Crystal  Symmetry  System  Functional  Result  expt.
PdTa2  Fmmm, orthorhombic  -  r2SCAN+rVV10  crystallographic density D_x 15.63 g/cc; E_compound − E_competing phases 34 meV/atom; cohesive energy 7.22 eV per atom; DOS at the Fermi level 0.73 per eV per atom  -
Cu8GaIr8O48Sr15  P1, triclinic  -  r2SCAN+U  crystallographic density D_x 7.05 g/cc; E_compound − E_competing phases 27 meV/atom  -
Nb6RbSe8  P-3, trigonal  -  r2SCAN+rVV10  crystallographic density D_x 6.79 g/cc; E_compound − E_competing phases -55 meV/atom; cohesive energy 5.31 eV per atom; DOS at the Fermi level 0.15 per eV per atom  -
PtScZr  Pnma, orthorhombic  -  r²SCAN  crystallographic density D_x 8.99 g/cc; cohesive energy 6.07 eV per atom; DOS at the Fermi level 0.853 per eV per atom  -
HoIn7Sb24S48  Cm  -  HSE06+D3  crystallographic density D_x 4.60 g/cc; E_compound − E_competing phases 123 meV/atom  -
BeTe4Zn3  I-42m, tetragonal  -  r2SCAN+rVV10  crystallographic density D_x 5.59 g/cc; E_compound − E_competing phases 6 meV/atom; cohesive energy 2.88 eV per atom  -
InNaTe2  I4/mcm, tetragonal  -  r2SCAN+rVV10  crystallographic density D_x 5.29 g/cc; E_compound − E_competing phases -20 meV/atom; cohesive energy 2.93 eV per atom  -
NiSb15Si16Te48  R3, rhombohedral  -  r2SCAN+rVV10  crystallographic density D_x 5.50 g/cc; E_compound − E_competing phases 8 meV/atom; cohesive energy 3.18 eV per atom; DOS at the Fermi level 0.11 per eV per atom  -
Co3GeNb2  P63/mmc, hexagonal  -  r²SCAN  crystallographic density D_x 8.82 g/cc; E_compound − E_competing phases 53 meV/atom; cohesive energy 5.40 eV per atom; DOS at the Fermi level 0.63 per eV per atom  -
L12 Al3Ti  -  -  PBEsol  crystallographic density D_x 3.47 g/cc; E_compound − E_competing phases 35 meV/atom; DOS at the Fermi level 0.59 per eV per atom  Al3Ti (I4/mmm): density = 3.4 g/cm³
CaCo3O12V4  P1, triclinic  -  r2SCAN+U  crystallographic density D_x 5.11 g/cc; E_compound − E_competing phases 57 meV/atom  -
LaLiTl  P-62m, hexagonal  -  r²SCAN  crystallographic density D_x 7.01 g/cc; E_compound − E_competing phases 2 meV/atom; cohesive energy 2.94 eV per atom; DOS at the Fermi level 0.92 per eV per atom  -
AsCrFeO3Sr2  P4/nmm, tetragonal  -  r²SCAN  crystallographic density D_x 5.52 g/cc; E_compound − E_competing phases -32 meV/atom; cohesive energy 5.03 eV per atom  -
Cu16MnO24Sr7  C2, monoclinic  -  r2SCAN+U  crystallographic density D_x 5.52 g/cc  -
Ga3Se4  P-43m, cubic  -  r2SCAN+rVV10  crystallographic density D_x 4.93 g/cc; E_compound − E_competing phases 141 meV/atom; cohesive energy 3.39 eV per atom; DOS at the Fermi level 0.36 per eV per atom  -
AgHg2InTe4  I-4, tetragonal  -  r2SCAN+rVV10  crystallographic density D_x 6.91 g/cc; E_compound − E_competing phases 3 meV/atom; cohesive energy 2.41 eV per atom  -
BaKNi4P4  Cmmm, orthorhombic  -  r²SCAN  crystallographic density D_x 4.86 g/cc; E_compound − E_competing phases 8 meV/atom; cohesive energy 4.24 eV per atom; DOS at the Fermi level 0.53 per eV per atom  -
Sr2LaGa11O20  Cm  -  r2SCAN+rVV10  crystallographic density D_x 5.46 g/cc; E_compound − E_competing phases 15 meV/atom; cohesive energy 5.31 eV per atom  -
LaSn  Cmcm, orthorhombic  NSP calculation  r²SCAN  crystallographic density D_x 6.62 g/cc; cohesive energy 4.52 eV per atom; DOS at the Fermi level 0.724 per eV per atom  -
AgGaMg2Te4  I-42m, tetragonal  -  r²SCAN  crystallographic density D_x 4.75 g/cc; E_compound − E_competing phases 13 meV/atom; cohesive energy 2.96 eV per atom  -
Ce2MgSi2  P4/mbm, tetragonal  -  r²SCAN  crystallographic density D_x 4.99 g/cc; E_compound − E_competing phases -60 meV/atom; cohesive energy 4.47 eV per atom; DOS at the Fermi level 0.62 per eV per atom  -
Ag5Ca2Zn5  Pmmm, orthorhombic  -  r²SCAN  crystallographic density D_x 6.97 g/cc; E_compound − E_competing phases 1 meV/atom; cohesive energy 2.38 eV per atom; DOS at the Fermi level 0.42 per eV per atom  -
CdCs2SnTe4  I-42m, tetragonal  -  r2SCAN+rVV10  crystallographic density D_x 5.36 g/cc; E_compound − E_competing phases -25 meV/atom; cohesive energy 2.85 eV per atom  -
GePtSb  Pbca, orthorhombic  -  r²SCAN  crystallographic density D_x 10.61 g/cc; E_compound − E_competing phases -32 meV/atom; cohesive energy 4.50 eV per atom  -
Ti4PbC3  P63/mmc  -  r²SCAN  crystallographic density D_x 7.06 g/cc; E_compound − E_competing phases 9 meV/atom; cohesive energy 6.40 eV per atom; DOS at the Fermi level 0.32 per eV per atom  -
Bi3Ni  Im-3, cubic  -  r2SCAN+rVV10  crystallographic density D_x 10.52 g/cc; E_compound − E_competing phases 15 meV/atom; cohesive energy 3.12 eV per atom; DOS at the Fermi level 0.61 per eV per atom  Bi3Ni (Pnma): density = 10.9 g/cm³ (single crystal, X-ray density, X-ray diffraction)
AlFe3Si5Ta3  Immm, orthorhombic  -  r²SCAN  crystallographic density D_x 9.25 g/cc; E_compound − E_competing phases 9 meV/atom; cohesive energy 5.84 eV per atom; DOS at the Fermi level 0.45 per eV per atom  -
thortveitite-type In2O7Si2  -  -  r2SCAN+rVV10  crystallographic density D_x 5.04 g/cc; E_compound − E_competing phases -27 meV/atom; cohesive energy 5.70 eV per atom  density = 5112 kg/m³
BiMoO4  P2/c, monoclinic  -  r²SCAN  crystallographic density D_x 7.85 g/cc; E_compound − E_competing phases 77 meV/atom; cohesive energy 4.97 eV per atom  -
CsO6TaW  Ima2, orthorhombic  -  r²SCAN  crystallographic density D_x 7.00 g/cc; E_compound − E_competing phases -42 meV/atom; cohesive energy 6.47 eV per atom  -
GeK3Te3  C2/m, monoclinic  -  r²SCAN  crystallographic density D_x 3.53 g/cc; E_compound − E_competing phases -45 meV/atom; cohesive energy 2.86 eV per atom  -
NiTi8Zn3  P4/mmm, tetragonal  -  r²SCAN  crystallographic density D_x 5.63 g/cc; E_compound − E_competing phases 1 meV/atom; cohesive energy 4.09 eV per atom; DOS at the Fermi level 0.84 per eV per atom  -